{"compound": "CNb2", "space_group": "No. 164", "system": "Y(Nb), 1 in every 18 substituted", "method": "HSE03", "density of states within about 0.4 eV of the Fermi level [states/eV per atom]": 0.403}
{"compound": "delta-Cr", "system": "Ni(Cr) (14-fold site), 1 in every 32 substituted", "method": "hybrid DFT (HSE06)", "density of states within about 0.4 eV of the Fermi level [states/eV per atom]": 0.475}
{"compound": "CuRh2Sc4Zn", "space_group": "No. 166", "system": "neutral V(Zn), 32-atom simulation cell", "method": "hybrid DFT (HSE06)", "density of states within about 0.4 eV of the Fermi level [states/eV per atom]": 0.530}
{"compound": "MoTa4Ti", "space_group": "No. 2", "method": "BLYP", "density of states within about 0.4 eV of the Fermi level [states/eV per atom]": 1.185}
{"compound": "S6Sn3Te2Ti", "space_group": "No. 156", "system": "P(S) (site 3 of 6), 1 in every 24 substituted", "method": "DFT (LDA)", "density of states within about 0.4 eV of the Fermi level [states/eV per atom]": 0.295}
{"compound": "Sn3Ge5", "space_group": "P-4m2", "method": "optPBE-vdW", "density of states within about 0.4 eV of the Fermi level [states/eV per atom]": 0.089}
{"compound": "ordered PdIn0.75Al0.25", "space_group": "No. 146", "method": "vdW-DF-cx", "density of states within about 0.4 eV of the Fermi level [states/eV per atom]": 0.297}
{"compound": "AgGa2Se4", "space_group": "No. 82", "method": "hybrid DFT (HSE06)", "remark": "doubtful: it relaxed to a cell whose proportions differ from the given one's by over 8%", "density of states within about 0.4 eV of the Fermi level [states/eV per atom]": 0.502}
{"compound": "Ba2PdAu3Ga4", "space_group": "P-4m2", "method": "r2SCAN+SOC", "density of states within about 0.4 eV of the Fermi level [states/eV per atom]": 0.486}
{"compound": "CuNi5Se8", "space_group": "No. 216", "system": "Sn(Ni) (4-fold site), 20% Sn-doped", "method": "DFT (PBEsol)", "density of states within about 0.4 eV of the Fermi level [states/eV per atom]": 0.574}
{"compound": "Pt3Se8Ti", "space_group": "No. 164", "system": "neutral Se(Pt) (site 2 of 2), 36-atom simulation cell", "method": "MS0", "density of states within about 0.4 eV of the Fermi level [states/eV per atom]": 0.207}
{"compound": "MgPt6Ga", "space_group": "P4/mmm", "method": "rev-vdW-DF2", "density of states within about 0.4 eV of the Fermi level [states/eV per atom]": 0.654}
{"compound": "AgGa6", "space_group": "No. 123", "system": "Al(Ga) (12-fold site), 1 in every 24 substituted", "method": "DFT (r2SCAN)", "density of states within about 0.4 eV of the Fermi level [states/eV per atom]": 0.343}
{"compound": "Cu3SbSe4", "space_group": "No. 215", "system": "Sn(Sb), 1 in every 4 substituted", "method": "DFT (PBEsol)", "density of states within about 0.4 eV of the Fermi level [states/eV per atom]": 0.451}
{"compound": "AgAu2InMg2Y3", "space_group": "No. 8", "method": "WC", "density of states within about 0.4 eV of the Fermi level [states/eV per atom]": 0.674}
{"compound": "AlPtRh2", "space_group": "No. 119", "method": "DFT (r2SCAN)", "density of states within about 0.4 eV of the Fermi level [states/eV per atom]": 0.968}